compound & space group & system & functional & remark & highest-frequency Γ mode without LO–TO splitting [cm⁻¹] \\
\hline
SnPb$_2$S$_3$ & Immm & (001) plane strained biaxially by +4.5%, remaining dimensions unchanged & PET-MAD-S 1.6 (machine-learned potential) & without LO-TO splitting & 189 \\